## LaTlInSbSe4 in P2/m
PET-MAD-S 1.6 (machine-learned potential) results
softest optical mode frequency at q = 0 (negative if unstable): -54.36 cm^-1

## SrCaV2O7 in C2
PBEsol results
softest optical mode frequency at q = 0 (negative if unstable): 79.88 cm^-1
mean clamped-ion dielectric constant: 3.636
long-wavelength refractive index n∞ averaged over polarisation directions: 1.907

## NaCdBr3 in R-3
MACE-MPA-0 (machine-learned potential) results
softest optical mode frequency at q = 0 (negative if unstable): 42.07 cm^-1

## Rh21PdPt2 in Immm
SevenNet-l3i5 (machine-learned potential) results
softest optical mode frequency at q = 0 (negative if unstable): 72.08 cm^-1